DFT results

transition-state theory on optB88-vdW//r²SCAN+rVV10 predicts that the reaction [C8H17S]* + MoCl5 → Cl* + [C8H17S]MoCl4* at a full inhibitor layer of 1-octanethiol (bound by OctSH → C8H17S* + ½ H2; 5.9 per nm²) on bare Mo(110) (1.54 nm² cell, gas at 10 Pa) (remark: not checked against measurements; from a constrained structure, not a true saddle; the top may be a constrained point on the way into the layer; with estimated vibrations) has a log10 of the probability of reaction per gas-surface collision at 400 °C of -21.6.
HSE06//r²SCAN+rVV10 gives the removal of one surface atom as LaF3(g) on hydroxylated (0001) face of hexagonal-phase La2O3 in a rearranged configuration with OH, after adsorbing 6.7 molecules of HF per square nanometer (1.20 nm² cell) (remark: not checked against measurements; a rebuilt layer, which a real surface needn't reach; an upper bound) an E_rem, lowest value among the sites found, any ligands sourced from the surface of 4.67 eV.